Simulation summary

Crystal; Space group; Theory; Result
Ni2In-type calcium fluoride; #194; r²SCAN; "density-of-states mass of conduction electrons 0.68 m₀; conduction-band effective DOS at 300 K 1.4e+19 cm⁻³; energy difference between the first and second conduction bands 1.14 eV; hole mass 2.6 m₀; hole density-of-states effective mass 4.0 m₀; effective density of states in the valence band at 300 K 2e+20 cm⁻³"
SiSeS; #65; r2SCAN+rVV10; energy offset between the first and second valence bands 0.28 eV